Computed values

Crystal, Space group, System, Theory, Density of states within about 0.4 eV of the Fermi level [states/eV per atom]
RuCuAl3, I4mm, "neutral Cu vacancy, 25-atom cell", LDA, 0.272